PET-OMAD-S (machine-learned potential) run on Rh5Zn4Al in P4/mmm finished: lowest zone-center optical phonon frequency (negative if imaginary) = 70.72 1/cm
SevenNet-0 (machine-learned potential) run on Ru7Pt in P4/mmm finished: lowest zone-center optical phonon frequency (negative if imaginary) = -130.8 1/cm
PET-OMat-S (machine-learned potential) run on SrCu2Se2 in C2/c finished: lowest zone-center optical phonon frequency (negative if imaginary) = 38.30 1/cm
PET-OMat-S (machine-learned potential) run on PbMgSeTe in P4mm finished: lowest zone-center optical phonon frequency (negative if imaginary) = -100.2 1/cm
DFT-PBEsol run on Ti2FeIrCo2Al2 in P-4m2 finished: lowest zone-center optical phonon frequency (negative if imaginary) = 158.5 1/cm
Stillinger-Weber (force field) run on ordered Zn0.5Hg0.5S0.5Se0.5 in P3m1 finished: lowest zone-center optical phonon frequency (negative if imaginary) = 68.92 1/cm
DFT-PBEsol run on TiNiCu2 in F-43m finished: lowest zone-center optical phonon frequency (negative if imaginary) = 152.3 1/cm
rVV10 run on C6H3F5O3Se in P-1, 1 GPa finished: lowest zone-center optical phonon frequency (negative if imaginary) = 21.04 1/cm